First-principles data

With PBE0-D3(BJ)//ωB97X-D3(BJ), we obtain for the gas-phase dissociative electron attachment e⁻ + SeH(NEtMe) → Se(NEtMe)⁻ + H (remark: not checked against measurements) a thermochemical threshold E_th(0 K) of 1.26 eV.
Calculations on the gas-phase dissociative ionization e⁻ + YMe2(OH) → YMe2⁺ + OH + 2 e⁻ with PBE0-D3(BJ)//ωB97X-D3(BJ) (remark: not checked against measurements) yield a thermochemical threshold E_th(0 K) of 10.95 eV.
With ωB97M-V//ωB97X-D3(BJ), we obtain for the gas-phase dissociative electron attachment e⁻ + MoMe(CO)3 → MoMe(CO)2⁻ + CO (remark: not checked against measurements; a ground state's spin is unsure) a thermochemical threshold E_th(0 K) of 0.02 eV.
Calculations on the process CClI(g) + e⁻ → CI(g) + Cl⁺(g) + 2e⁻ with r2SCAN-D4//ωB97X-D3(BJ) yield a thermochemical threshold E_th(0 K) of 16.47 eV.
With ωB97M-V//ωB97X-D3(BJ), we obtain for RhCl⁻ formation by electron attachment to gas-phase RhClBr with loss of a neutral bromine atom (remark: not checked against measurements; spin-contaminated) a thermochemical threshold E_th(0 K) of 0.94 eV.
Calculations on the gas-phase dissociative ionization e⁻ + Ru(acac)3 → Ru(acac)2 + acac⁺ (rearranged) + 2 e⁻ (acac: acetylacetonato) with PBE0-D3(BJ)//ωB97X-D3(BJ) (remark: not checked against measurements) yield a thermochemical threshold E_th(0 K) of 11.49 eV.
Calculations on the gas-phase dissociative electron attachment e⁻ + ZnMe2(NCMe) → ZnMe(NCMe)⁻ (as loosely held pieces) + CH3 (NCMe: acetonitrile) with r2SCAN-D4//ωB97X-D3(BJ) (remark: not checked against measurements) yield a thermochemical threshold E_th(0 K) of 1.94 eV.
Calculations on the gas-phase dissociative ionization e⁻ + MoCp2 → MoCp + Cp⁺ + 2 e⁻ with r2SCAN-D4//ωB97X-D3(BJ) (remark: not checked against measurements) yield a thermochemical threshold E_th(0 K) of 13.33 eV.